First-principles data

amorphous SiO2 with 4.1 Si-CH3 per nm², B atom (in BCl2; bonded to 2 Cl, and to C of the surface) of reacted BCl3 (split into CH3BCl2 (with CH3 from the slab, with no bond to the surface) and Cl (on Si)), coverage 0.69 per nm²
functional: PBEsol ΔSCF on r2SCAN+rVV10 geometries
remark: not checked against measurements; one small patch, and a learned potential made the glass; other products may be lower
B 1s binding energy shift relative to B bonded to 3 Cl in gas-phase BCl3: -2.26 eV

clean (100) surface of silicon with p(2×2) ordering of buckled dimers, B atom (in C2H6B; bonded to 2 C, and to Si of the surface) of reacted BMe3 (split into C2H6B (on Si) and CH3 (on Si)), coverage 0.85 per nm²
functional: HSE06 ΔSCF on r2SCAN+rVV10 geometries
remark: not checked against measurements; other products may be lower; less sure, as electrons probably drifted into a level that the hole pulls down
core-level B 1s binding-energy shift (relative to B bonded to 3 C in gaseous BMe3): -1.51 eV

h-BN, point defect B_N, at the measured lattice, charge -2, atom: B with 4 B at 1.59 to 1.87 Å, part of the defect
functional: HSE06 ΔSCF on r2SCAN geometries
remark: such values missed their lab check, which had only other elements
E_B(B 1s) − E_B(B 1s, perfect crystal): -8.86 eV

4H-SiC in P63mc, hexagonal, (B_Si–O_C) defect complex, 4H polytype, charge +1, on the Si site with 4 C at 1.88 to 1.89 Å and the C site with 4 Si at 1.88 to 1.90 Å, atom: B with 3 C at 1.63 Å, part of the defect
functional: PBEsol ΔSCF on r2SCAN geometries
remark: such values missed their lab check, which had only other elements
B 1s core-level binding energy shift relative to substitutional B on the Si site in charge state -1: 1.15 eV